r²SCAN predicts that P1 Rh1 Y1 in P2_13 (remark: metallic, and in good metals electrons carry most of the heat) has a bulk-to-shear modulus ratio of 3.14, a P-wave velocity VP of 5.40 km/s, a transverse elastic wave velocity vt of 2.55 km/s, an average sound velocity of 2.87 km/s, a Debye temp. of 321 K and a minimum lattice thermal conductivity κ_min of 0.82 W/m·K.